Computed values

With rVV10, we obtain for XeN2O4F2 (P-1) a formation enthalpy of -0.41 eV atom⁻¹.
With SOGGA, we obtain for monoclinic Cd2 Cu1 In1 Se4 (Cm, monoclinic) a formation enthalpy of -0.42 eV atom⁻¹.
With vdW-DF2, we obtain for tetragonal Al1 Mn1 Pd2 (P4/mmm, tetragonal) (remark: not the ground state) an electronic density of states near the Fermi level (within about 0.2 eV) of 0.586 states/eV per atom, a Fermi velocity averaged over the Fermi surface of 3.207 10⁵ m/s, a spin polarization near EF of -61.19 % and a maximum site-projected spin moment of 3.656 Bohr magnetons. In the lab, Al1 Mn1 Pd2 (cubic, Pm-3m) shows an ordered moment of 4.4 μB (for Mn, 4.2 K).
Calculations on monoclinic Pt1 S2 Te2 Ti1 (P2/m, monoclinic) with DFT-HSE06 yield a calculated band gap of 0.00 eV.
Calculations on orthorhombic B4 Ta1 W3 (Amm2, orthorhombic) (under biaxial strain of +3% in the (100) plane, other dimensions fixed) with DFT-r2SCAN yield an electronic density of states near the Fermi level (within about 0.2 eV) of 0.336 states/eV per atom, an E_strained − E_unstrained of 43.30 meV atom⁻¹ and an avg. in-plane stress (+ = tension) of 20.54 GPa.
With DFT (LDA), we obtain for tetragonal Al1 Cu1 Pd2 (P4/mmm, tetragonal) an electronic density of states near the Fermi level (within about 0.2 eV) of 0.179 states/eV per atom, a Fermi velocity averaged over the Fermi surface of 7.031 10⁵ m/s, an isotropic shear modulus μ (Hill approximation) of 83.92 GPa, a Hill Young's modulus EH of 220.8 GPa, a C11 of 290.1 GPa and a C12 of 147.3 GPa.
Calculations on tetragonal Cl4 Fe1 Pd1 (I-4, tetragonal) (collinear uudd ordering) with DFT-r2SCAN yield a maximum site-projected spin moment of 3.514 Bohr magnetons and an energy relative to the FM-initialized state of 36.41 meV per Fe atom.
With DFT (LDA), we obtain for trigonal Br1 Rh1 Se1 (P3m1, trigonal) a formation enthalpy of -0.59 eV atom⁻¹.
Calculations on WRuCoAl (Pmmm) with PET-OMat-S (machine-learned potential) yield a V/N of 13.7 Å³ per atom.
Calculations on Ti6NbAl5 (Cmmm) (+0.8% biaxial strain in the (010) plane) with DFT-r2SCAN yield a V/N of 16.5 Å³ per atom.
Calculations on TiAg3 (I4/mmm) with DFT (LDA) yield a C12 of 111.2 GPa, a C13 of 136.9 GPa, a C33 of 161.5 GPa, a C44 of 89.29 GPa, a VRH Poisson's ratio of 0.366 and a longitudinal wave velocity of the polycrystalline aggregate of 4.563 km s⁻¹.
Calculations on trigonal Al4 Cu1 Ni1 (P3m1, trigonal) (ε_biax = -1% in the (10-10) plane) with DFT-r2SCAN yield a c-axis length of 12.28 Å, a mass per unit volume of 4.671 g/cm3, a mean NN distance of 2.531 Å, a shortest Ni nearest-neighbour distance of 2.438 Å, a first-shell Ni bond distance (max.) of 2.787 Å and an εzz (z normal to the (10-10) plane) of 0.886 %.